At the r2SCAN+rVV10 with HSE06 band edges level, LaZn5(11-21) [P6/mmm]/LaP(100) [Fm-3m] (remark: this method failed a lab check: a barrier's change between two metals on one substrate) shows an electron Schottky barrier of -0.43 eV and a hole Schottky barrier of 0.50 eV. According to r2SCAN with hybrid band edges, the Al2Ba2O5/GaN interface (remark: a learned potential made the glass; this method failed a lab check: barrier for electrons) has a conduction band discontinuity (Al2Ba2O5 relative to GaN) of 1.705 eV.